First-principles data

Q: What does HSE06 on r²SCAN geometries give for an O atom (bonded to 1 In, 1 Ga and 1 Zn at 1.84 to 2.14 Å) in amorphous InGaZnO4 (cooled at 270 K/ps) (defect-free, quenched sample 4) (remark: such values missed their lab check; a learned potential made the glass)?
A: The electric quadrupole coupling constant C_Q of the O-17 nucleus is 4.30 MHz.